First-principles data

| Formula | Symmetry | Theory | Remark | Result |
|---|---|---|---|---|
| ordered PuI₀.₅Br₁.₅ | C2/m, #12 | r²SCAN+rVV10 | - | occupied Br 4p band center relative to the Fermi level -4.90 eV |
| AlCr₃V | Cm, #8 | r²SCAN | - | shear modulus 101 GPa; Young's modulus (Y) 234 GPa; Poisson coefficient 0.16; mass per unit volume 5.78 g/cc; incompressibility K 114 GPa; universal anisotropy index (5G_V/G_R + K_V/K_R − 6) 0.06 |
| Ba2CuZnO4 | P4/mmm | r²SCAN+U | - | ⟨q_Bader⟩(Ba) 1.55 e; ⟨q_Bader⟩(Cu) 1.09 e; ⟨q_Bader⟩(Zn) 0.94 e; ⟨q_Bader⟩(O) -1.28 e |
| Sn₅Ni₆Y₃ | Immm, #71 | r²SCAN | - | interband contribution to ε_2 at 3 eV 12; interband contribution to ε_2 at 5 eV 9.6 |
| Pa₃AcCs₄O₁₂ | Im3̄m, #229 | r²SCAN | - | site-resolved magnetic moment (Ac) 0.03 μ_B |
| Rh₂Mn₃Se₈ | C2/m, #12 | r²SCAN shifted to the HSE06 gap | - | refractive index extrapolated to infinite wavelength 4.17; high-frequency relative permittivity 17.4; refractive index n (λ = 589 nm) 3.57; long-wavelength refractive-index anisotropy 0.746; optical birefringence at 589 nm 0.469; direct absorption edge (α = 1 μm⁻¹) 0.80 eV |
| UCa₂Rb₃O₆ | C2/m, #12 | r²SCAN+U | - | avg. Bader vol. (Rb) 23.2 Å3; avg. Bader vol. (Ca) 12.2 Å3; avg. Bader vol. (U) 15.7 Å3; avg. Bader vol. (O) 16.2 Å3 |
| RuNbTa₂ | P4/mmm, #123 | r²SCAN | metallic, and in good metals electrons carry most of the heat | B/G 2.37; speed of longitudinal sound waves 5.12 km/s; transverse sound velocity 2.66 km/s; average elastic wave velocity v_m 2.98 km/s; Debye temperature (Θ_D) 347 K; minimal lattice thermal conductivity (k_min) 0.89 W m⁻¹ K⁻¹ |